Task: estimate the mBJ result for SrCaTiO$_4$ (Cmcm, #63) (remark: doubtful).
Answer: harmonic average of the effective mass of holes over crystal directions 1.741 m₀

Q: What does EV93 give for CsNaZn3O4 (Cm)?
A: The harmonic average of the effective mass of holes over crystal directions is 1.490 m₀.

Task: estimate the DFT-HSE06 result for LiYTi$_2$O$_6$ (R3, #146) (remark: doubtful).
Answer: harmonic average of the effective mass of holes over crystal directions 6.145 m₀

Q: What does DFT-r2SCAN give for beta-quartz silica (remark: doubtful)?
A: The harmonic average of the effective mass of holes over crystal directions is 2.768 m₀.

Task: estimate the MGGAC result for C12F8N4O2 (C2/m) (remark: doubtful).
Answer: harmonic average of the effective mass of holes over crystal directions 4.943 m₀

Q: What does TASK give for RbKC$_2$O$_2$ (Cmcm, #63) (under uniaxial strain of -3% in the [010] direction) (remark: doubtful)?
A: The harmonic average of the effective mass of holes over crystal directions is 3.102 m₀.

Q: What does DFT-r2SCAN give for PbGe2H6 (C2/m) (remark: doubtful: the gap is so narrow that the bands may be inverted)?
A: The harmonic average of the effective mass of holes over crystal directions is 0.150 m₀.

Q: What does r2SCAN+D3(BJ) give for Se$_2$S (P2$_1$, #4) ((001) in-plane biaxial strain of -1.2%) (remark: doubtful: it relaxed to a cell whose proportions differ from the given one's by over 8%)?
A: The harmonic average of the effective mass of holes over crystal directions is 0.911 m₀, the E$_{strain}$ is 0.743 meV/atom and the ⟨σ$_∥$⟩ (tension positive) is -0.290 GPa.

Q: What does AM05 give for Sr$_2$CdPBi (Cmc2$_1$, #36) (remark: doubtful: the gap is so narrow that the bands may be inverted)?
A: The harmonic average of the effective mass of holes over crystal directions is 0.085 m₀.

Task: estimate the DFT (LDA) result for C$_2$As$_2$F$_{12}$N$_2$Te$_4$ (P2$_1$/c, #14) (remark: doubtful).
Answer: harmonic average of the effective mass of holes over crystal directions 3.891 m₀

Experimentally, SiC (6H, P63mc) has a hole mass of 1 m_e.
Task: estimate the TASK result for 8H-silicon carbide (P6$_3$mc, #186).
Answer: harmonic average of the effective mass of holes over crystal directions 0.576 m₀

In the lab, unstrained CdTe (zincblende, F-43m) shows a hole mass of 0.66 m_e (77 K).
Q: What does mTASK give for hexagonal cadmium telluride ([11$\bar{2}$0], [1$\bar{1}$00] shear strain component = +3.6%)?
A: The harmonic average of the effective mass of holes over crystal directions is 0.337 m₀.

Q: What does r2SCAN+D3(BJ) give for BaAs$_2$O$_4$ (R$\bar{3}$m, #166)?
A: The harmonic average of the effective mass of holes over crystal directions is 0.939 m₀.

Task: estimate the DFT-HSE06 result for Rb$_2$MgH$_4$ (I4/mmm, #139) (remark: doubtful).
Answer: harmonic average of the effective mass of holes over crystal directions 1.426 m₀

Task: estimate the r2SCAN+D3(BJ) result for InGaAlTe$_3$ (Cm, #8) ((001) in-plane biaxial strain of +2.4%).
Answer: harmonic average of the effective mass of holes over crystal directions 0.762 m₀, E$_{strain}$ 5.753 meV/atom and ⟨σ$_∥$⟩ (tension positive) 1.118 GPa

Task: estimate the r2SCAN+D3(BJ) result for In7GaSe4S4 (P3m1) (+3% biaxial strain in the (0001) plane).
Answer: harmonic average of the effective mass of holes over crystal directions 0.261 m₀, E$_{strain}$ 13.26 meV/atom and ⟨σ$_∥$⟩ (tension positive) 2.502 GPa

Q: What does HLE17 give for C$_{12}$H$_{30}$I$_4$N$_2$ (C2/m, #12) (remark: doubtful)?
A: The harmonic average of the effective mass of holes over crystal directions is 3.659 m₀.

Q: What does DFT-r2SCAN give for NaB$_6$C (Amm2, #38) (remark: doubtful)?
A: The harmonic average of the effective mass of holes over crystal directions is 0.502 m₀.

Q: What does SG4 give for BeCd$_3$Se$_2$Te$_2$ (Pmm2, #25)?
A: The harmonic average of the effective mass of holes over crystal directions is 0.179 m₀, the Voigt–Reuss–Hill shear modulus is 17.11 GPa, the VRH Young's modulus is 46.11 GPa, the optical transition energy (median) is 4.524 eV and the Poisson's ratio from the Hill-averaged bulk and shear moduli is 0.348.

Q: What does WC give for orthorhombic zinc tin nitride (Pna2$_1$, #33) (remark: doubtful: the gap is so narrow that the bands may be inverted)?
A: The harmonic average of the effective mass of holes over crystal directions is 0.131 m₀.

Q: What does DFT-PBEsol give for ordered Ba$_{0.75}$Ca$_{0.25}$Te (P4/mmm, #123)?
A: The harmonic average of the effective mass of holes over crystal directions is 0.359 m₀, the Voigt–Reuss–Hill shear modulus is 18.70 GPa, the VRH Young's modulus is 47.31 GPa, the second-order elastic constant C$_{11}$ is 57.02 GPa and the second-order elastic constant C$_{12}$ is 33.36 GPa.

Q: What does BEEF-vdW give for Sr$_2$TaNO$_3$ (Immm, #71) (at 6 GPa)?
A: The harmonic average of the effective mass of holes over crystal directions is 0.359 m₀.

Q: What does vdW-DF-C09 give for Li$_2$CdSiS$_2$Se$_2$ (Cc, #9)?
A: The harmonic average of the effective mass of holes over crystal directions is 0.874 m₀.

Task: estimate the SCAN result for CsKTeSe (P3m1, #156).
Answer: harmonic average of the effective mass of holes over crystal directions 1.917 m₀

Task: estimate the WC result for Rb$_2$TeCl$_4$Br$_2$ (I4/mmm, #139).
Answer: harmonic average of the effective mass of holes over crystal directions 1.552 m₀

Q: What does mBJ give for Cs$_2$MgCdAg$_2$S$_4$ (C222, #21) (remark: doubtful)?
A: The harmonic average of the effective mass of holes over crystal directions is 1.336 m₀.

Q: What does DFT-r2SCAN give for Hg$_2$SO$_4$ (mercurous sulfate) (P2/c, #13)?
A: The harmonic average of the effective mass of holes over crystal directions is 0.512 m₀.

Task: estimate the DFT-r2SCAN result for Ba$_6$MoWO$_{12}$ (R$\bar{3}$, #148) ((10$\bar{1}$0) in-plane biaxial strain of -1%) (remark: doubtful).
Answer: harmonic average of the effective mass of holes over crystal directions 3.895 m₀

Task: estimate the r2SCAN+D3(BJ) result for Cs2GeCl5Br (I4mm) (remark: doubtful).
Answer: harmonic average of the effective mass of holes over crystal directions 1.799 m₀

Task: estimate the MVS result for Mg$_2$SnO$_4$ (magnesium orthostannate) (C2/m, #12).
Answer: harmonic average of the effective mass of holes over crystal directions 2.515 m₀

Task: estimate the rVV10 result for Al$_2$B$_4$N$_3$As$_3$ (Amm2, #38) (cell parameters taken from Ga$_2$B$_4$N$_3$As$_3$).
Answer: harmonic average of the effective mass of holes over crystal directions 0.429 m₀

Task: estimate the DFT-PBEsol result for BeMnTe$_2$ (I$\bar{4}$2d, #122).
Answer: harmonic average of the effective mass of holes over crystal directions 0.688 m₀, maximum local spin moment 4.018 μB and optical transition energy (median) 4.056 eV